Computed values

compound & system & theory & remark & result \\
\hline
NH$_{2}$N* dissociation to NH$_{2}$* + N* at the (211) surface of rhodium & - & RPBE//rev-vdW-DF2 & - & activation energy from the adsorbed reactant 0.61 eV \\
the reaction cyclo[CCH(O)CHCHCH]* → cyclo[CCCH(O)CHCH]* + H* on Ru(10-15) & - & r2SCAN+rVV10//rev-vdW-DF2 & the same calculation in rev-vdW-DF2 missed its lab check & activation energy from the adsorbed reactant 0.53 eV \\
dissociation of adsorbed BHOC(CH$_{3}$)(CHC(CH$_{3}$)(O)) into acac* and BH* on Mo(321) & acac: acetylacetonate & rev-vdW-DF2 & this method missed its lab check & activation energy from the adsorbed reactant 0.38 eV \\
HCOOH* dissociation to CHOH* + O* at the (211) surface of iridium & - & optB88-vdW//rev-vdW-DF2 & the same calculation in rev-vdW-DF2 missed its lab check & activation energy from the adsorbed reactant 0.65 eV; TS energy vs. gas-phase reactant -0.47 eV \\
the reaction SiFI3* → SiFI2* + I* on Si-terminated tetragonal MoSi2(112) & - & RPBE//rev-vdW-DF2 & an adsorbate has partly split & activation energy from the adsorbed reactant 0.02 eV \\